Simulation summary

r2SCAN+rVV10 predicts that the reaction N-H* + MoO2Cl2 → N-MoO2Cl* + HCl at a full inhibitor layer of 2,2,6,6-tetramethyl-3,5-heptanedione (enol) (bound by Hthd + NH2* → C11H19O2* + NH3; 1.7 per nm²), less one molecule per cell, on a-Si3N4 with an areal density of 4.3 per nm² for NH2 and 4.3 per nm² for NH (cell footprint 1.16 nm²) (remark: one patch of a glass that a learned potential made; the reference layer relaxed to a lower form; the slab has a lower form) has a d(Mo–N) of the reacting pair at the TS of 2.01 Å, a d(N–H) of the reacting pair at the TS of 1.36 Å, a d(Mo–Cl) of the reacting pair at the TS of 3.58 Å and a d(H–Cl) of the reacting pair at the TS of 1.50 Å. r2SCAN+rVV10 gives the reaction Mo(NMe2)4 → Mo(NMe2)3* + NMe2* (Mo(NMe2)4 = tetrakis(dimethylamido)molybdenum) at a full inhibitor layer of (dimethylamino)trimethylsilane (bound by SiMe3(NMe2) → SiC5H14N* + ½ H2; 2.0 per nm²), less one molecule per cell, on Mo(110) (clean surface) (cell footprint 1.54 nm²) a TS Mo···N distance, shorter reacting contact of 2.13 Å, a longer forming-or-breaking Mo-N distance at the TS of 2.83 Å and a transition-state Mo–Mo distance between the reacting atoms of 2.60 Å.